DFT results

SrIrInSn in R3m; HSE06; computed band gap E$_g$ 0.00 eV
BaGa$_2$O$_4$ in Cc; r²SCAN; m$_e$* (9° from c*) 0.38 mₑ; electron effective mass m$_e$* along the b direction 0.39 mₑ; effective electron mass at 9° to the a direction 0.43 mₑ